Calculated properties

| Crystal | Symmetry | Method | Length of lattice vector a [Å] | b-axis length [Å] | c-axis lattice parameter [Å] | Mass per unit volume [g/cm3] | Mean nearest-neighbor separation [Å] | Angle β between the conventional lattice vectors a and c [degrees] | experiment |
|---|---|---|---|---|---|---|---|---|---|
| tungstia | P2_1/c, monoclinic | PBEsol | 5.347 | 5.298 | 7.709 | 7.051 | 1.796 | 90.12 | WO3 (triclinic, P-1): density = 7.16 g/cm³ |